When In2C [P2] is calculated with r²SCAN, the density is 6.19 g/cm³.
When SnSi5 [P2/m] is calculated with r²SCAN, the energy above competing phases is 47 meV/atom and the states at Fermi level is 0.06 per eV per atom.